compound, system, functional, ∫(ρ↑ − ρ↓) dV over the atom's Voronoi cell [electrons]
Si, "Al interstitial, charge +2, spin 1/2, about Td symmetry, nucleus: Si with 4 Si at 2.36 to 2.43 Å and 1 Al at 2.77 Å, 2.77 Å from the atom with the most spin, mean of 6 alike", r2SCAN on HSE06 geometries, 0.016